First-principles data

Calculations on Cu4Zn3Al (space group I4/mmm) with hybrid DFT (HSE06) yield a density of states within about 0.2 eV of the Fermi energy of 0.171 states/eV per atom, a Voigt–Reuss–Hill shear modulus of 48.46 GPa, an E_Hill of 127.3 GPa, an elastic stiffness c11 of 226.5 GPa, an elastic stiffness c12 of 9.35 GPa and an elastic stiffness c13 of 106.6 GPa.

With PBEsol+D3(BJ), we obtain for orthorhombic Hg2MgPb2S5 (space group #44) a hole effective mass mh* harmonically averaged over directions of 0.895 m_0.

Calculations on orthorhombic At3Lu (space group #63) (on the lattice of LaAt3) with HSE06+D3(BJ) yield a frequency of the lowest Γ-point optical mode (negative values denote imaginary frequencies) of 18.71 cm^-1.

With DFT-PBEsol, we obtain for trigonal ordered In0.75Al0.25P0.25As0.75 (space group #156) an average volume per atom of 26.1 Å3/atom.